First-principles data

Q: What does DFT-r2SCAN give for AgCdCuSe2SiTe2 (space group C2)?
A: The volume is 26.8 Å³ per atom.